compound & symmetry & system & theory & remark & result \\
\hline
nickel disilicide & Fm-3m, #225 & Li dissolved, rich limits set by the pure elements or spontaneous vacancies, ignoring other compounds & r2SCAN & this method missed its lab check; may not be converged with the cell's size; this route is in doubt & equilibrium activation energy of diffusion by Si vacancies, from its most stable site (Ni-rich) 1.68 eV; equilibrium activation energy of diffusion by Si vacancies, from its most stable site (Si-rich) 1.85 eV \\
the reaction Ni(CH2CHCH2)2* → Ni(CH2CHCH2)* + CH2CHCH2* on Ni-terminated δ-Ni2Si(100) (axes b < a < c) precovered with 2.9 N(CH3)2 per nm² & - & 1.05 nm² cell & rev-vdW-DF2 & the layer rearranges into a higher form than its reference, and a lower one may exist; DFT didn't follow the whole path & Ni-C distance in the transition state (breaking bond) 2.02 Å; magnitude of the transition state's imaginary frequency (rigid slab) 62 cm-1; net Bader charge on the adsorbate in the transition state -0.54 e; zero-point correction to the forward barrier -0.01 eV \\